Calculated properties

[r2SCAN] NaBi(SO4)2 in C2/m: mean atomic volume = 14.3 Å³/atom
[HSE06] K2TlVS4 in I-42m: calculated bandgap energy = 2.56 eV
[PBE] γ-CuBe: density ρ = 6.16 g/cm³, signed distance to the hull of all other phases (positive above) = 3 meV atom⁻¹, E_coh per atom = 3.73 eV per atom, electronic DOS g(EF) = 0.25 per eV per atom
[r2SCAN] Cs2SrI2Cl2 in I4/mmm: r2SCAN high-frequency relative permittivity = 2.78
[r2SCAN] KCd2TlSn in P4/nmm: calculated bandgap energy = 0.00 eV
[HSEsol] BaAg2As2 in I4/mmm: calculated bandgap energy = 0.00 eV
[r2SCAN+rVV10] HgCdAsI in Pmma: mean atomic volume = 33.0 Å³/atom
[PBE] K2NiCl6 in Fm-3m: ΔHf = -1.19 eV per atom
[r2SCAN] KPtPb in P2_13: calculated bandgap energy = 0.00 eV
[r2SCAN+rVV10] BaHgGeSe4 in Ama2: density ρ = 5.77 g/cm³, signed distance to the hull of all other phases (positive above) = -9 meV atom⁻¹, E_coh per atom = 3.50 eV per atom; vs measured: density 5.812 g/cm³ (orthorhombic, 153 K, X-ray density)
[r2SCAN+rVV10] CsCo2S2 in I4/mmm: density ρ = 5.14 g/cm³, signed distance to the hull of all other phases (positive above) = 31 meV atom⁻¹, E_coh per atom = 4.13 eV per atom, electronic DOS g(EF) = 0.43 per eV per atom
[r2SCAN linear response] Fe4NiP in P-3m1, transition: Curie: mean-field Curie temperature from linear-response theory = 1825 K, linear-response Curie–Weiss temperature ΘCW = 1713 K, linear-response magnon bandwidth W = 812 meV, magnon stiffness (linear response) = 423 meV Å²